First-principles data

the gas-phase reaction AlMeCl2(AsH3) → AlMeCl2 + AsH3 | a collision-limit estimate on PBE0-D3(BJ) (remark: not checked against measurements) | log10 of the upper limit to the high-pressure-limit rate constant (s⁻¹) at 200 °C 11.1 | log10 of the upper limit to the high-pressure-limit rate constant (s⁻¹) at 300 °C 12.1 | log10 of the upper limit to the high-pressure-limit rate constant (s⁻¹) at 400 °C 12.8
the gas-phase dissociation AlF2Br → AlF2 + Br | CCSD(T)//ωB97X-D3(BJ) (remark: not checked against measurements) | bond dissociation energy D_0 4.28 eV
the gas-phase dissociative electron attachment e⁻ + InF3(PMe3) → InF2(PMe3)⁻ + F | B2GP-PLYP-D3(BJ)//ωB97X-D3(BJ) (remark: not checked against measurements) | Eth (thermochemical, 0 K) 2.49 eV
slab model of the monoclinic HfO2 (011) surface (P21/c, free-standing, 8 cation layers), HF adsorbed on both faces, 1 per 37 Å² on each | LDA on r2SCAN+rVV10 geometries (remark: not checked against measurements) | γ_surf (mean of both faces, relative to the crystal and free HF at 0 K) 0.53 J/m² | relative energy ΔE taking the bulk m-phase (P21/c) and isolated HF at 0 K as zero 154.0 meV per cation | adsorption energy per HF relative to the bare film (negative if favorable) -3.030 eV
antiparallel BL PtSe2 in the AbC AcB → AbC BaC sliding transition, 1 GPa pressure applied perpendicular to the layers, first letter is the lowest site, anion sites in capitals | r2SCAN+rVV10 (remark: not checked against measurements) | monolayer 2D elastic constant C11 81.9 N/m | monolayer 2D elastic constant C12 22.9 N/m
amorphous In-Zn-O with In:Zn = 1:1, O atom (bonded to 2 In and 1 Zn; 3.47 Å from the defect) at an O vacancy holding one H (charge -1; as H on metal; the missing O was bonded to 2 In and 1 Zn; nearest metals In at 1.9 Å, Zn at 2.1 Å, In at 2.2 Å, In at 3.2 Å and Zn at 3.6 Å) | HSE06 on r2SCAN geometries (remark: such values missed their lab check; a learned potential made the glass; the structure isn't a minimum in HSE06; it may ionize in a larger cell; metals trap two of the electrons, and in HSE06 such forms are almost never as stable as charge +1) | C_Q(¹⁷O) -4.87 MHz
S diffusion into the Ni/Si-terminated NiSi(111) surface, axes b < a < c, 1.3 S atoms/nm², from its most stable site on the surface to that up to 2.15 Å deep | RPBE + harmonic transition-state theory on rescaled rev-vdW-DF2 geometries and vibrations (remark: not checked against measurements; rough, as the saddle is mainly a motion of other atoms; the saddle leads to a state with a displaced host atom) | log₁₀ rate constant (s⁻¹) at 200 °C -33.2 | log₁₀ rate constant (s⁻¹) at 300 °C -25.3 | log₁₀ rate constant (s⁻¹) at 400 °C -19.7
Co(CH2CHCH) on Si-terminated CoSi2(111) | r2SCAN+rVV10//rev-vdW-DF2 (remark: the same calculation in rev-vdW-DF2 missed its lab check) | formation energy, ΔE_form, using solid Co, CH4 gas and H2 gas as references 2.85 eV
gas-phase dissociative ionization e⁻ + InCl(NMe3) → In(NMe3)⁺ + Cl + 2 e⁻ | B2GP-PLYP-D3(BJ)//ωB97X-D3(BJ) (remark: not checked against measurements) | Eth (thermochemical, 0 K) 9.24 eV
the aqueous cleavage of the Si-O bond of Si(OH)3-OSi(OH)3 (a cluster model of SiO2) by HF with HCl, 3 further explicit waters, etchant at 1 mol/L, its parts already together, associative path | LC-ωPBE-D3(BJ)/SMD//B3LYP-D4 (remark: this method missed its lab check) | Gibbs energy change ΔG for forming the prereaction complex from the separated reactants at 25 °C 13.5 kJ mol⁻¹ | Gibbs free energy difference ΔG at 25 °C of transition state 1 (Si-F formation accompanied by H transfer) with respect to the sum of the isolated reactants 53.5 kJ mol⁻¹ | ΔG of the first intermediate (adduct) vs. separated reactants at 25 °C 29.7 kJ mol⁻¹ | ΔG(IM2) relative to isolated reactants (adduct, T = 25 °C) 23.2 kJ mol⁻¹ | relative Gibbs energy of TS3 (Si-O scission, 25 °C, separated reactants = 0) 32.1 kJ mol⁻¹ | G_rel of the product complex (25 °C, reference: infinitely separated reactants) 9.2 kJ mol⁻¹
amorphous In-Ga-O with In:Ga = 1:5, O atom (neighbours Ga at 1.91 Å (which has 4 O), Ga at 1.97 Å (4 O), Ga at 2.10 Å (4 O); 1.66 Å from the defect) at an O vacancy (charge +1; the missing O was bonded to 3 Ga; nearest metals Ga at 1.8 Å, Ga at 1.8 Å, Ga at 2.0 Å, Ga at 3.3 Å and Ga at 3.5 Å) | HSE06 on r2SCAN geometries (remark: not checked against measurements; a learned potential made the glass; this form is never the stable one in HSE06) | ¹⁷O isotropic hfcc -98.0 MHz | oxygen-17 principal hyperfine parameter A of smallest magnitude -88.0 MHz | intermediate-magnitude ¹⁷O A-tensor principal component -88.0 MHz | largest-magnitude principal value of the ¹⁷O hyperfine tensor -119 MHz
the aqueous cleavage of the Y-O bond of Y(OH)2(H2O)-OSi(OH)3 (a cluster model of a silicate of Y) by H2O2 (keeping its O-O bond), 3 further explicit waters, etchant at 1 mol/L, a path on which the metal first binds the new group | r2SCAN-D4/SMD//B3LYP-D4 (remark: this method missed its lab check; includes the metal's uptake of water; the metal may hold too few waters; forms with a further bridge, which can be much lower, were left out) | Gibbs energy change ΔG for forming the prereaction complex from the separated reactants at 25 °C -57.1 kJ mol⁻¹ | free energy of the Y–O bond-forming transition state TS1 relative to the isolated reactants at 25 °C -38.0 kJ mol⁻¹ | ΔG(INT1) at 25 °C relative to separated reactants (scissile bond intact, incoming non-water ligand coordinated to the metal) -51.9 kJ mol⁻¹ | free energy of the second transition state (2 hydrogen transfers) with respect to the isolated reactants at 25 °C -45.8 kJ mol⁻¹ | G(INT2) − G(separated reactants) at 25 °C (bond intact, new non-aqua ligand on the metal) -69.0 kJ mol⁻¹ | G_rel of the 3rd TS (2 H transfers, T = 25 °C, separated reactants as reference) -58.2 kJ mol⁻¹
Si(100)-(2×1), with one H on each dimer atom, etch step (*Si)SiBr3 + HBr(g) → *SiH + SiBr4(g) (HBr breaking the last Si-Si back bond; once the site has reacted with 2 HBr), 1.18 nm² cell | transition-state theory on RPBE//r2SCAN+rVV10 (remark: r2SCAN+rVV10 missed its lab check on barriers; a lower path may exist) | log10 of the reaction rate per free site in s⁻¹ from the gas phase at 1 Torr and 25 °C -33.5 | log10 of the reaction rate per free site in s⁻¹ from the gas phase at 1 Torr and 250 °C -17.9 | log10 of the reaction rate per free site in s⁻¹ from the gas phase at 1 Torr and 600 °C -9.5
amorphous form of InGaZnO4, Ga atom (bonded to 5 O; 3.12 Å from the defect) at interstitial H (charge -1; as a hydroxyl; nearest metals In at 2.6 Å, Zn at 2.6 Å, Ga at 2.7 Å, In at 2.7 Å and In at 2.7 Å) | LAK on r2SCAN geometries (remark: such values missed their lab check; a learned potential made the glass; metals trap two of the electrons, and in HSE06 such forms are almost never as stable as charge +1) | C_Q(⁷¹Ga) 11.6 MHz
MeCp adlayer on the Ir(211) surface, slab cell with a surface area of 1.82 nm² | rev-vdW-DF2 (remark: not checked against measurements) | average formation energy per adsorbate at a coverage of 0.5 nm⁻², relative to gas-phase CH4 and H2 3.52 eV | average formation energy per adsorbate at a coverage of 1.1 nm⁻², relative to gas-phase CH4 and H2 3.56 eV | average formation energy per adsorbate at a coverage of 1.6 nm⁻², relative to gas-phase CH4 and H2 3.69 eV | average formation energy per adsorbate at a coverage of 2.2 nm⁻², relative to gas-phase CH4 and H2 3.79 eV | average formation energy per adsorbate at a coverage of 2.7 nm⁻², relative to gas-phase CH4 and H2 4.23 eV | average formation energy per adsorbate at a coverage of 3.3 nm⁻², relative to gas-phase CH4 and H2 4.65 eV
rhodium aluminide (RhAl) (Pm-3m, no. 221), random distribution of Cu on the Al sublattice, 6.1 defects per 100 lattice sites, i.e. 12% of the Al sublattice, static lattice, directionally averaged | LDA + Kubo-Greenwood on PBEsol geometries (remark: not checked against measurements; the extrapolation to zero broadening is over 20% unsure) | residual electrical resistivity 32.8 μΩ-cm | ratio of residual resistivity ρ0 to defect content 5.3 μΩ cm per % of sites